Computed values

Ba2BiCa2SSb (space group #107) by DFT-PBEsol → atomic volume 35 Å^3/atom
C14H6Br2O2 (space group #2), under 2 GPa by r²SCAN+D3(BJ) (remark: doubtful) → hole eff. mass (directional harmonic avg.) 5.417 mₑ
Al7P6Sb (space group #8) by BEEF-vdW → hole eff. mass (directional harmonic avg.) 0.369 mₑ
AsFePd (space group #129) by r²SCAN-L → magnetization M 0.4 μB/atom
Ca2GaPt2Sn3 (space group #8), under 1 GPa by DFT-HSE06 → atomic volume 22 Å^3/atom
AlGaIr2Zr2 (space group #187) by AM05 (remark: doubtful: it relaxed to a cell whose proportions differ from the given one's by over 8%) → atomic volume 16 Å^3/atom
Hf4Nb4Mo (space group I4/mmm), -1.2% uniaxial strain along [100] by DFT-PBEsol → electronic density of states near the Fermi level (within about 0.2 eV) 1.472 states/eV per atom, strain energy Es 1.326 meV per atom, σ (uniaxial, tension positive) -1.754 GPa
AlGa2In4P7 (space group #160) by GFN1-xTB (tight binding) → atomic volume 24 Å^3/atom
Au4B (space group #166) by SCAN+rVV10 (remark: doubtful: it includes the strain energy of another functional's geometry) → heat of formation 0.2 eV atom⁻¹
HfTa (space group #221) by r²SCAN-L → electronic density of states near the Fermi level (within about 0.2 eV) 1.915 states/eV per atom, Fermi velocity averaged over the Fermi surface 4.086 10⁵ m/s
AlMnNb (space group #194), fixed NbMnGa cell by DFT (LDA) → electronic density of states near the Fermi level (within about 0.2 eV) 0.793 states/eV per atom, DOS spin polarization near EF -32.88 %, maximum atom-resolved spin moment 1.958 μB, magnetocrystalline anisotropy energy (positive for an easy axis) 0.027 meV per atom, magnetocrystalline anisotropy energy per unit volume (positive values favor an easy axis) 0.311 MJ/m³, orbital magnetic moment of the most magnetic element 0.044 μB
AgGe2Hf (space group #129) by DFT-HSE06 → electronic density of states near the Fermi level (within about 0.2 eV) 0.370 states/eV per atom, Voigt–Reuss–Hill shear modulus 64.21 GPa, Young's modulus E in the Hill approximation 163.0 GPa, elastic constant C11 195.1 GPa, elastic constant C12 102.4 GPa, elastic constant C13 78.07 GPa